* TlInS2-III in P6_3/mmc: PET-OMAD-S (machine-learned potential) energy of formation -0.6 eV/atom